## KInBr2 in P-3m1
DFT-PBEsol results
remark: without LO-TO splitting
ω_max(Γ): 130 cm⁻¹

## PbTiBa₂O₆ in Amm2, no. 38
DFT-PBEsol results
length of lattice vector a: 8.127 Å
cell length b: 5.920 Å
c-axis length: 5.985 Å
calculated density: 7.217 g cm⁻³
average nearest-neighbour interatomic distance: 2.121 Å

## Pb2SnHfO6 in R3m, -4.5% uniaxial strain along [11-20], other dimensions held
DFT-PBEsol results
reciprocal of the direction-averaged inverse hole effective mass: 0.779 m_0

## GaBNP in P3m1, no. 156
PET-OMat-S (machine-learned potential) results
volume per atom: 12.0 Å^3/atom

## Si₅C₃ in P-43m, no. 215, -3% (001) biaxial strain
DFT-PBE results
frequency of the lowest Γ-point optical mode (negative values denote imaginary frequencies): 238.3 cm⁻¹

## tungsten diphosphide in Pa-3, no. 205
DFT-PBEsol results
remark: doubtful: it includes the strain energy of another functional's geometry
E_f: 0.35 eV/atom

## ordered W₀.₅Mo₀.₅O₃, freestanding sheet
DFT-PBE results
remark: doubtful
electron affinity χ: 8.24 eV

## Ca3MgF8 in Cmmm, -2% biaxial strain in the (010) plane
PET-MAD-S 1.6+D3(BJ) (machine-learned potential) results
strain energy per atom: 6.609 meV atom⁻¹
average in-plane stress (tensile positive): -4.333 GPa

## SnPb3Se3Te in Pm
rVV10 results
volume per atom: 31.7 Å^3/atom

## HfWCN in P4/mmm, no. 123, same cell size and shape as TiHfCN
DFT-PBEsol results
D(E) averaged from about 0.2 eV below to about 0.2 eV above EF: 0.484 states/eV per atom
Fermi velocity averaged over the Fermi surface: 6.549 10⁵ m/s

## Sn₂Cu₃Ni₂Co in Pm, no. 6, uniaxial strain ε = +3% along [100]
DFT-PBEsol results
volume per atom: 13.1 Å^3/atom

## elemental silver, P = 6 GPa
DFT-PBEsol results
D(E) averaged from about 0.2 eV below to about 0.2 eV above EF: 0.255 states/eV per atom
Fermi velocity averaged over the Fermi surface: 14.38 10⁵ m/s
Drude plasma energy ħω_p averaged over directions: 9.380 eV
orientationally averaged ρλ figure of merit: 8.134 10⁻¹⁶ Ω m²
experiment: Ag (Fm-3m) at ambient pressure: plasma energy 9.2 eV (Drude plasma energy)

## ordered W₀.₇₅Mo₀.₂₅SSe in Pmm2, no. 25, -2% (010) biaxial strain
PBE+D3(BJ) results
length of lattice vector a: 3.149 Å
cell length b: 12.55 Å
c-axis length: 5.454 Å
calculated density: 8.412 g cm⁻³
average nearest-neighbour interatomic distance: 2.458 Å
minimum first-shell distance around W: 2.407 Å

## Fe₂Mo₂NbSc in Imm2, no. 44, uniaxial strain ε = -0.5% along [010]
DFT-PBEsol results
maximum first-shell Nb–neighbour separation r_max: 3.119 Å
mean lateral strain ε_lat: 0.145 %

## ScYN₂ in P4/mmm, no. 123, uniaxial strain ε = -4.5% along [100]
DFT-r2SCAN results
strain energy per atom: 31.17 meV atom⁻¹
uniaxial stress (tension positive): -17.04 GPa

## ordered SnSe₀.₇₅S₀.₂₅Te, freestanding sheet, strained +1% along both in-plane axes
HSE03 results
remark: doubtful: the step to a band edge, which was taken from another method's bands, may not hold here
work function Φ: 5.74 eV

## ZrNb7N8 in P2/m
DFT-PBEsol results
volume per atom: 10.7 Å^3/atom

## aluminum nitride
GLLB-SC results
reciprocal of the direction-averaged inverse hole effective mass: 0.758 m_0

## Mo₃VC₂ in Pc, no. 7, -1% (001) biaxial strain
DFT (LDA) results
D(E) averaged from about 0.4 eV below to about 0.4 eV above EF: 0.565 states/eV per atom

## ordered Pb₂ZnSe₀.₅Te₂.₅ in Pm, no. 6, uniaxial ε_[100] = +1%, ε⊥ = 0
PBE0@PBE results
calculated minimum direct band gap: 2.101 eV

## AlGa₂Sb₃ in P3m1, no. 156
DFT (LDA) results
single-crystal elastic constant C33: 110.4 GPa
single-crystal elastic constant C44: 28.28 GPa

## ordered Zr₀.₅Ti₀.₅Si in Pmn2₁, no. 31
DFT-PBE results
length of lattice vector a: 3.727 Å
cell length b: 6.770 Å
c-axis length: 5.183 Å
calculated density: 4.959 g cm⁻³
average nearest-neighbour interatomic distance: 2.544 Å

## CaSrPI in Pmm2, no. 25
DFT-PBEsol results
reciprocal of the direction-averaged inverse hole effective mass: 0.916 m_0

## ordered HgSe₀.₄Te₀.₆ in R3m, no. 160, +2% (001) biaxial strain
SevenNet-l3i5 (machine-learned potential) results
frequency of the lowest Γ-point optical mode (negative values denote imaginary frequencies): 15.52 cm⁻¹